{"formula": "Li4RaP2", "sg": "R-3m, rhombohedral", "xc": "r²SCAN", "mean Bader charge (Li) [e]": 0.86, "mean Bader charge (Ra) [e]": 1.32, "mean Bader charge (P) [e]": -2.38}
{"formula": "Ti6Al2Ge", "sg": "P-62m, hexagonal", "xc": "r²SCAN", "resistivity times mean free path along worst axis [×10⁻¹⁶ Ω m²]": 52.4}